Simulation summary

dissociation of adsorbed HF into adsorbed F and adsorbed H on the Si-terminated (111) surface of C54 TiSi2 / RPBE//rev-vdW-DF2 (remark: not checked against measurements) / reaction energy with each species adsorbed separately -1.07 eV
amorphous InGaZnO4 quenched at 270 K/ps, Ga atom (bonded to 4 O; 3.86 Å from the defect) at interstitial H (charge -1; as H on metal; nearest metals In at 1.8 Å, In at 1.9 Å, In at 2.6 Å, Zn at 3.2 Å and In at 3.6 Å) / DFT-r2SCAN (remark: such values missed their lab check; a learned potential made the glass; usually not the lowest form at this charge; the sign means little, as η is near 1) / ⁷¹Ga quadrupole coupling constant (C_Q) -14.3 MHz / EFG asymmetry parameter η 0.95
substrate-free HfO2 film 5 cation layers thick, cut parallel to the (201) plane of the antipolar Pbca crystal, orientation given in the axes of a 10.0 × 5.2 × 5.0 Å cell, both faces clean / r²SCAN+rVV10 (remark: the same calculation in HSE06 missed its lab check; it may have no barrier to the lower form; only metastable; the k-mesh can miss a band edge) / bulk-based ionization potential (IP) of the surface with higher E_vac 7.15 eV / E_vac − E_VBM(bulk) on the side with the lower vacuum level 6.81 eV
8-cation-layer CeO2(110) slab (fluorite, Fm-3m) in vacuum, after adsorption of 4 H2O per 42 Å² on each of the two surfaces / r²SCAN on r²SCAN+rVV10 geometries (remark: not checked against measurements; sensitive to the arrangement of H) / magnitude of the vacuum-level step across the film 0.00 eV
the reaction CCN* → CN* + C* on Ni/Si-terminated NiSi(111) / harmonic transition-state theory on optB88-vdW//rev-vdW-DF2 (remark: the same calculation in rev-vdW-DF2 missed its lab check on barriers) / log10(k_f/s⁻¹) at 200 °C -7.0 / log10(k_f/s⁻¹) at 300 °C -3.3 / log10(k_f/s⁻¹) at 400 °C -0.7
loss of one H atom from adsorbed CCHCHC(CH)CHC to the Rh(111) surface, leaving CCHCHC(C)CHC* and H* / rev-vdW-DF2 / breaking C-H bond distance at the TS 1.59 Å / imaginary frequency of the transition state (magnitude, rigid slab) 788 cm-1 / net adsorbate charge at the transition state from Bader analysis -0.83 e / ΔZPE‡ (forward) -0.13 eV
polar orthorhombic (Pca21) HfO2 with Sr on 3.12% of the cation sites and compensating vacancies on 1.56% of the O sites, (001) film at -1% biaxial strain, one quasi-random Hf31SrO63 cell, uniform polarization reversal with the polar and spacer layers swapping roles / HSE06 on r²SCAN+rVV10 geometries / calculated bandgap (at the transition state) 5.61 eV
cubic W (tungsten) in Im-3m, substitutional Bi dopant / DFT-r2SCAN / defect relaxation volume (216-site supercell) 6.7 Å3 / nearest defect atom–W distance 2.83 Å / Bader net charge of the bismuth atom forming the defect -0.24 e
methylated amorphous SiO2 with 2.8 Si-CH3/nm² and 1.4 OH/nm² (model of SiOCH), reaction O-H* + Ru(PhEt)(Et-chd) → O-Ru(Et-chd)(PhEt·H)* (Ru(PhEt)(Et-chd) = (1-ethyl-1,4-cyclohexadiene)(ethylbenzene)ruthenium), supercell area of 1.45 nm² / r²SCAN+rVV10 (remark: not checked against measurements; one patch of a glass that a learned potential made; the slab may have a lower form) / reaction energy from the separated reactants to the adsorbed products -0.40 eV
amorphous oxide with a metal composition of In:Ga:Zn = 2:1:1, O atom (neighbours Ga at 1.85 Å (which has 5 O), In at 2.08 Å (6 O), In at 2.13 Å (6 O)), pristine structure from quench run 2, 1 eV line broadening, absolute energy scale set by the measured peak of ZnO / r²SCAN with half a core hole (remark: such values missed their lab check; a learned potential made the glass) / X-ray absorption onset E_onset at the O K edge (0.25 Mb criterion) 532.04 eV / center of mass of the O K-edge XAS spectrum between 528 and 548 eV 539.27 eV / energy of the 1st of 4 peaks in the oxygen K-edge X-ray absorption spectrum 533.6 eV / energy of the 2nd of 4 maxima in the oxygen K-edge X-ray absorption spectrum 536.5 eV / O K-edge absorption peak energy (3rd of 4 peaks) 538.7 eV / photon energy of the 4th of 4 absorption maxima at the oxygen K edge 540.8 eV
amorphous oxide with a metal composition of In:Ga:Zn = 3:2:1, O atom (neighbours Ga at 1.90 Å (which has 4 O), In at 2.14 Å (5 O), In at 2.19 Å (6 O); 3.43 Å from the defect) at an O vacancy (charge +1; the missing O was bonded to 1 In, 1 Ga and 2 Zn; nearest metals Ga at 1.9 Å, Zn at 2.2 Å, Zn at 2.2 Å, In at 2.4 Å and In at 3.5 Å) / LAK on r²SCAN geometries (remark: not checked against measurements; a learned potential made the glass; it may ionize in a larger cell; this form is never the stable one in HSE06) / ¹⁷O a_iso -75.0 MHz / oxygen-17 principal hyperfine parameter A of smallest magnitude -61.0 MHz / ¹⁷O hyperfine principal value (intermediate in magnitude) -62.0 MHz / oxygen-17 principal hyperfine parameter A of largest magnitude -103 MHz
(111)-oriented silicon in which every top surface atom carries one H atom, etch step H2O2(g) → H2O (near the surface, with no covalent bond to it) + O (on a further Si and a further H), with the surface's Si-H parted (the first reaction of H2O2 near the Si-Si back bond of (*Si)Si(OH)3; once the site has reacted with 2 H2O), in-plane cell area of 1.15 nm² / r²SCAN+rVV10 / ZPE correction to E_a (adsorbed state → TS) -0.07 eV / ΔZPE (separated reactants → TS) 0.01 eV / vibrational zero-point correction to ΔE_ads of the unreacted molecule 0.08 eV / zero-point energy correction to the reaction energy relative to the separated reactants 0.08 eV
isolated Li adatom on an unsupported 1T-SnS2 monolayer / DFT-HSE06 (remark: such sites, shapes and spins missed their lab check) / spin magnetic moment per supercell, charge state +1 0.0 μB / shortest Li–S bond length, charge state +1 2.47 Å / h_Li above the outer atomic plane (q = +1) 1.37 Å / atomic charge of Li by Bader partitioning, total charge +1 0.91 e / spin magnetic moment per supercell, charge state -1 0.0 μB / shortest Li–S bond length, charge state -1 2.41 Å
O vacancy near the amorphous HfO2/amorphous Al2O3 interface, 0.9 Å into the amorphous Al2O3 from interface 1, total charge +2, reaction: H in the O vacancy + H on a nearby anion → the vacancy + H2 / HISS (remark: one path at one site in one model; the reactants have a lower arrangement; not checked against measurements) / forward reaction barrier 0.19 eV / reaction energy, ΔE -2.06 eV
dissociation of adsorbed SiH4 into adsorbed SiH3 and H on O-precovered Ru(0001) (7.9 O atoms per nm²), A = 1.02 nm² / harmonic transition-state theory on rev-vdW-DF2 (remark: this method missed its lab check on clean surfaces' barriers; it may split as it lands) / log10(k_f/s⁻¹) at 200 °C 13.0 / log10(k_f/s⁻¹) at 300 °C 13.0 / log10(k_f/s⁻¹) at 400 °C 13.0
reaction Ti(CH3CH(CH2)CH3)CpCl2* → Ti(CH3C(CH2)CH3)CpCl2* + H* on Al-terminated Al3Ti(110) / rev-vdW-DF2 (remark: the barrier may be too low, as DFT didn't follow the whole path) / breaking C-H bond distance at the TS 1.72 Å / imaginary frequency of the transition state (magnitude, rigid slab) 647 cm-1 / net adsorbate charge at the transition state from Bader analysis -1.01 e / ΔZPE‡ (forward) -0.07 eV
GeS2 in the amorphous state, one He atom, lowest-energy site in one cell, centered 3.29 Å from the nearest atom of the pristine glass, shortest contact He–S 3.29 Å / rev-vdW-DF2 on r²SCAN+rVV10 geometries (remark: not checked against measurements; a learned potential made the glass) / incorporation energy relative to the isolated gas species (negative if bound) -0.04 eV
Al(C2H5)2Cp adsorbed on Al/Sc-terminated Al3Sc(111) / RPBE//rev-vdW-DF2 (remark: the same calculation in rev-vdW-DF2 missed its lab check) / formation energy (against Al(C2H5)2Cp(g)) 0.40 eV / formation energy relative to Al(s), CH4(g) and H2(g) 10.14 eV
otherwise clean GaAs(111)A-2×2, reaction CH3* + H* → CH4(g) (recombinative desorption) at two bonded surface atoms (Ga-CH3 and As-H), surface supercell of 1.66 nm² / transition-state theory on ωB97M-V//r²SCAN+rVV10 (remark: r2SCAN+rVV10 missed its lab check on barriers; a higher saddle may lie on the way) / log10 of the rate constant in s⁻¹ at 400 °C 0.3 / log10 of the rate constant in s⁻¹ at 550 °C 2.6 / log10 of the rate constant in s⁻¹ at 700 °C 4.3
surface reaction MoO2Cl2* + Si* ⟶ MoO2Cl* + SiCl* on the Mo(111) slab / rev-vdW-DF2 / breaking Mo-Cl bond distance at the TS 3.12 Å / length of the forming Cl-Si bond in the transition state 2.69 Å / imaginary frequency of the transition state (magnitude, rigid slab) 68 cm-1 / net adsorbate charge at the transition state from Bader analysis -2.31 e / ΔZPE‡ (forward) -0.01 eV
hydroxyl-covered (0001) face of alpha-Al2O3 bearing 15.3 bridged OH groups per square nanometre, F atom (bonded to C; one of 3 alike) of intact adsorbed CF3COOH, adsorbed at an areal density of 0.73/nm² / r²SCAN ΔSCF on r²SCAN+rVV10 geometries (remark: not checked against measurements; partly dissociated, with a bond stretched by over 18%) / F 1s binding energy shift relative to F bonded to C in gas-phase CF3COOH -1.93 eV / ΔBE_initial(F 1s) vs. F bonded to C in CF3COOH(g) -1.25 eV / screening contribution to the F 1s binding energy shift with respect to F bound to C in gaseous CF3COOH -0.68 eV
Ta2O5 in the amorphous state, reaction Ta-O + NH3 → Ta-NH2 + H-O of one molecule with one Ta-O bond, at the bond site of the lowest-energy saddle point identified / r²SCAN+rVV10 (remark: barely checked against measurements; a learned potential made the glass; probably about 0.2 eV too low, to judge by coupled cluster on molecules; the search is unsure in glasses with a metal; the attacked bond doesn't fully break; a higher saddle may lie on the way) / barrier to reaction from the molecule's energetically most favourable state beside the bond 0.74 eV
orthorhombic HfCoP in Pnma, relaxed using the r2SCAN functional, b the shortest axis and c the longest / r²SCAN + Boltzmann transport with a constant mean free path (remark: not checked against measurements; its Fermi surface is small, so slight doping could change this greatly) / three-axis-averaged transverse orbital Δρ/ρ(0) at Bℓ = 100 T nm (ℓ the mean free path) 4.4 % / three-axis-averaged transverse orbital Δρ/ρ(0) at Bℓ = 1000 T nm (ℓ the mean free path) 160 % / longitudinal orbital magnetoresistance Δρ/ρ at Bℓ = 100 T nm, averaged over three axes 0.94 % / longitudinal orbital magnetoresistance Δρ/ρ at Bℓ = 1000 T nm, averaged over three axes 16 %
gaseous Ag(dmae), name: (2-dimethylaminoethoxo)silver / r²SCAN-D4//ωB97X-D3(BJ) (remark: not checked against measurements) / vertical ionization energy 7.18 eV / adiabatic ionization potential 7.12 eV / EA (vertical) 0.75 eV / AEA with rearrangement upon electron attachment 1.06 eV / vertical detachment energy of the rearranged anion 1.54 eV